{"compound": "Cs2K2BeBi2", "space_group": "R3m", "method": "PBEsol", "remark": "doubtful", "average high-frequency dielectric constant": 5.614, "zero-frequency electronic refractive index (directional average)": 2.369}
{"compound": "BaSr2Pb3SeS5", "space_group": "Cm", "method": "PBEsol", "average high-frequency dielectric constant": 7.702, "zero-frequency electronic refractive index (directional average)": 2.775}
{"compound": "Cs3KI4 (cesium potassium iodide)", "space_group": "Cmmm", "method": "r2SCAN", "average high-frequency dielectric constant": 2.652, "zero-frequency electronic refractive index (directional average)": 1.629}
{"compound": "K3Sc3Te5Se", "space_group": "Cm", "method": "r2SCAN+D3(BJ)-ATM", "average high-frequency dielectric constant": 6.839, "zero-frequency electronic refractive index (directional average)": 2.615}